DFT results

* Sr<sub>2</sub>Pd<sub>4</sub>Ge<sub>3</sub>Si (P-4m2, No. 115), Au on the Pd site (AuPd) (site 3 of 3), sublattice concentration 1/16: HSE06 (remark: doubtful: it includes the strain energy of another functional's geometry) substitution energy 0.73 eV
* Ta<sub>2</sub>Si (ditantalum silicide) (I4/mcm, No. 140), Cd on the Ta site (CdTa), sublattice concentration 1/16: PBEsol substitution energy 2.30 eV
* Cs2TaBr2I4 (C2/m), Ba substituting for Cs, 1 in 8: vdW-DF2 (remark: doubtful: it includes the strain energy of another functional's geometry) substitution energy -0.55 eV
* BaPdCuGa2 (Cmme), Ni substituting for Pd, 1 in 6: PET-OMat-S (machine-learned potential) substitution energy 0.94 eV
* Rb<sub>2</sub>LiAsO<sub>4</sub> (Cmc2<sub>1</sub>, No. 36), N on the O site (NO) (site 3 of 3), sublattice concentration 1/24: optB88-vdW (remark: doubtful: it includes the strain energy of another functional's geometry) substitution energy 4.65 eV
* ScTlGeBr6 (P312), indium replacing thallium, on 1 of 6 sublattice sites: PET-OMat-S+D3(BJ) (machine-learned potential) substitution energy 0.47 eV
* ScFeGe (I4/mmm), Si substituting for Ge, 1 in 10: SevenNet-0 (machine-learned potential) (remark: doubtful: it relaxed to a cell whose proportions differ from the given one's by over 8%) substitution energy -0.04 eV
* Mg<sub>3</sub>Sc<sub>2</sub>SiO<sub>8</sub> (Cm, No. 8), Cu on the Mg site (CuMg) (site 1 of 3), sublattice concentration 1/6: HSE06 substitution energy 4.52 eV
* TiCu<sub>6</sub>Al<sub>6</sub> (C2/m, No. 12), Ge on the Al site (GeAl) (site 2 of 3), sublattice concentration 1/12: PET-OMat-S (machine-learned potential) substitution energy 0.61 eV
* NiBiTe (Pmn2<sub>1</sub>, No. 31), Al on the Ni site (AlNi), sublattice concentration 1/8: optB86b-vdW (remark: doubtful: it includes the strain energy of another functional's geometry) substitution energy 0.33 eV
* Mg<sub>6</sub>S<sub>5</sub>Se (C2/m, No. 12), As on the Se site (AsSe), sublattice concentration 1/6: WC (remark: doubtful: it includes the strain energy of another functional's geometry) substitution energy 2.95 eV
* Hf<sub>2</sub>SnS<sub>3</sub>Se<sub>3</sub> (P3m1, No. 156), Pb on the Sn site (PbSn), sublattice concentration 1/4: MACE-MPA-0+D3(BJ) (machine-learned potential) substitution energy 1.43 eV
* CaBiO<sub>2</sub>I (Cmcm, No. 63), F on the O site (FO), sublattice concentration 1/12: LDA (remark: doubtful: it includes the strain energy of another functional's geometry) substitution energy 0.28 eV
* Fe<sub>3</sub>Al (triiron aluminide) (Fm-3m, No. 225), Ti on the Al site (TiAl), sublattice concentration 1/8: r²SCAN (remark: doubtful) substitution energy -0.16 eV
* Mn<sub>11</sub>Si<sub>5</sub> (Pm-3m, No. 221), As on the Si site (AsSi) (site 1 of 3), sublattice concentration 1/10: r²SCAN (remark: doubtful: the cells may be in different spin or electronic states, so their differences needn't come from the stated change) substitution energy 0.25 eV
* orthorhombic indium vanadate, Al on the vanadium site (Al<sub>V</sub>), sublattice concentration 1/6: r²SCAN (remark: doubtful: two programs disagree under PBEsol) substitution energy 3.79 eV
* HfZr<sub>2</sub>SnS<sub>8</sub> (P3m1, No. 156), Cl on the S site (ClS) (site 1 of 8), sublattice concentration 1/24: MACE-MPA-0+D3(BJ) (machine-learned potential) substitution energy -0.25 eV
* CaMg<sub>2</sub>MnSe<sub>4</sub> (Fmmm, No. 69), P on the Se site (PSe) (next to 1 Ca, 4 Mg and 1 Mn), sublattice concentration 1/16: SCAN+rVV10 (remark: doubtful: it includes the strain energy of another functional's geometry) substitution energy 2.13 eV
* Sc<sub>2</sub>Ni<sub>2</sub>O<sub>7</sub> (Fd-3m, No. 227), Pd on the Ni site (PdNi), sublattice concentration 1/8: PBEsol (remark: doubtful: two programs disagree under PBEsol) substitution energy 0.97 eV
* L11 PtCu (R-3m, No. 166), In on the Pt site (InPt), sublattice concentration 1/16: r2SCAN+rVV10 substitution energy 0.01 eV
* PdSe2 (Pa-3), Li substituting for Pd, 1 in 8: PBEsol substitution energy -1.06 eV
* Sc<sub>2</sub>ZnO<sub>4</sub> (R3m, No. 160), N on the O site (NO) (site 2 of 4), sublattice concentration 1/16: r2SCAN+rVV10 substitution energy 5.72 eV
* MoAl5 (C2/c), Ag substituting for Al (next to 10 Al and 2 Mo), 1 in 30: SevenNet-l3i5 (machine-learned potential) substitution energy 0.37 eV
* NbIr (Pmma, No. 51), Ta on the Nb site (TaNb) (site 1 of 2), sublattice concentration 1/12: r²SCAN substitution energy -0.12 eV
* D019 WIr<sub>3</sub> (P6<sub>3</sub>/mmc, No. 194), Co on the Ir site (CoIr), sublattice concentration 1/18: PET-OMat-S (machine-learned potential) substitution energy 0.41 eV
* Hf<sub>5</sub>Ga<sub>2</sub>C<sub>3</sub> (C2/m, No. 12), Si on the C site (SiC) (site 2 of 2), sublattice concentration 1/9: optPBE-vdW (remark: doubtful: it includes the strain energy of another functional's geometry) substitution energy 3.19 eV
* HfNb<sub>2</sub>C<sub>3</sub> (P-3m1, No. 164), Zr on the Nb site (ZrNb), sublattice concentration 1/8: PBEsol substitution energy -0.63 eV
* 2H-BaNiO3 (P63/mmc), W substituting for Ni, 1 in 6: r²SCAN substitution energy -4.82 eV
* Hf<sub>4</sub>MoGe<sub>3</sub> (C2/c, No. 15), Zn on the Ge site (ZnGe) (next to 2 Ge and 8 Hf), sublattice concentration 1/12: MACE-MPA-0 (machine-learned potential) substitution energy 0.98 eV
* AuSn<sub>2</sub> (C2/c, No. 15), Bi on the Sn site (BiSn), sublattice concentration 1/16: r2SCAN+D3(BJ)-ATM substitution energy 0.21 eV
* HfTa2WSi2 (Fmm2), Al substituting for Si, 1 in 12: r²SCAN substitution energy 1.04 eV
* W<sub>3</sub>GeSi<sub>5</sub> (Fmm2, No. 42), Bi on the Si site (BiSi) (next to 1 Ge, 4 Si and 5 W), sublattice concentration 1/15: r2SCAN+D3(BJ) (remark: doubtful: it includes the strain energy of another functional's geometry) substitution energy 4.49 eV